Simulation summary

a mean-field microkinetic model on RPBE//rev-vdW-DF2 (worse than guessing on published processes) run on thermal ALD of TiSi2 on Si-terminated C49-TiSi2(021) (axes a < c < b) from Ti(N(CH3)2)3Cp, then Si2Cl6, then H2, doses: 10 Pa for 2 s then 100 Pa for 10 s then 100 Pa for 10 s, with 5 s purges (remark: this model missed its lab check; the model has no sink for the precursor's carbon, so any that stays limits growth; no growth of TiSi2; that may be false, as this functional puts deposition too far uphill) finished: net Si loading per cycle at T = 100 °C = 0.00 atoms/nm², net Ti loading per cycle at T = 100 °C = 0.00 atoms/nm², net Si loading per cycle at T = 200 °C = 0.00 atoms/nm², net Ti loading per cycle at T = 200 °C = 0.00 atoms/nm², net Si loading per cycle at T = 300 °C = 0.00 atoms/nm², net Ti loading per cycle at T = 300 °C = 0.00 atoms/nm²
a mean-field microkinetic model on optB88-vdW//rev-vdW-DF2 (worse than guessing on published processes) run on thermal ALD of TiSi on Si-terminated TiSi(210) (axes b < c < a) from Ti(N(CH3)2)4, then Si3H8, doses: 10 Pa for 2 s then 100 Pa for 10 s, with 5 s purges (remark: this model missed its lab check; growth from the precursor alone may be false; the model has no sink for the precursor's carbon, so any that stays limits growth; saturation is unsure, as dense layers rebuild the surface; no growth of TiSi, with solid C favoured; that may be false, as this functional puts deposition too far uphill) finished: net Si loading per cycle at T = 100 °C = 0.00 atoms/nm², net Ti loading per cycle at T = 100 °C = 0.00 atoms/nm²